Calculated properties

| Formula | Symmetry | Theory | Calculated VBM–CBM gap [eV] |
|---|---|---|---|
| trigonal Ti₂WC₂Si | P3m1 | HSE03 | 0.00 |